wurtzite GaN in P63mc, B on Ga's site next to interstitial Ga, charge +1, Cs symmetry by RPBE at r2SCAN's lattice -> d(B–N) at the defect 1.284 Å